formula; symmetry; case; method; remark; result
PtPd; I41/amd; +1.2% shear strain between [001] and [110]; PET-OMAD-S (machine-learned potential); -; "energy relative to the unstrained structure 0.491 meV per atom; tangential stress 0.885 GPa"
ordered NbW₀.₇₅Mo₀.₂₅; No. 6; biaxial ε∥ = -4.5%, (001) plane; r2SCAN meta-GGA; -; cell volume per atom 16.2 Å3/atom
AlTaO₄ (aluminum tantalate); No. 115; -; DFT (PBEsol); doubtful: it includes the strain energy of another functional's geometry; E_form -2.77 eV per atom
berndtite (tin disulfide); No. 164; +2% uniaxial strain parallel to [11̄00]; revPBE+D3(BJ); -; lowest ω_opt(Γ) (< 0 if imaginary) 198.5 cm^-1
ordered Cd₀.₂Hg₀.₂Zn₀.₆Te; No. 8; +2% uniaxial strain parallel to [001]; PET-OMat-S (machine-learned potential); -; cell volume per atom 32.3 Å3/atom
Co1 Fe2 Ni4 Pd1; No. 12; +1.5% uniaxial strain parallel to [010]; DFT (PBE); -; "a-axis length 7.092 angstrom; lattice parameter b 7.301 angstrom; c-axis length 5.083 angstrom; density 9.001 g/cm^3; mean nearest-neighbour distance 2.542 angstrom; shortest Pd–neighbor distance in the first coordination shell 2.542 angstrom"
Al3 N4 Y1; No. 156; -; HSE06@PBE; -; computed band gap 3.43 eV
alpha-TiNBr; Pmmn; +1.5% biaxial strain in the (001) plane, other dimensions held; PBE+D3(BJ); -; "mean nearest-neighbour distance 2.212 angstrom; shortest Ti–neighbor distance in the first coordination shell 2.012 angstrom; longest Ti bond length in the first coordination shell 2.026 angstrom"
1T-titanium diselenide; -; -; PBE+D3(BJ); -; "basal-plane ρλ 25.14 10⁻¹⁶ Ω m²; ρλ along the c-axis 50.23 10⁻¹⁶ Ω m²"
Cu₂CoSnSe₄ (copper cobalt tin selenide); No. 42; -; DFT-LDA; -; magnetization M 0.00 μB/atom
NaSbHf2O6; I-42m; -; DFT (PBEsol); -; cell volume per atom 12.8 Å3/atom
MnP-type platinum monogermanide; -; -; r2SCAN meta-GGA; -; average DOS within approximately ±0.2 eV of the Fermi level 0.226 states/eV per atom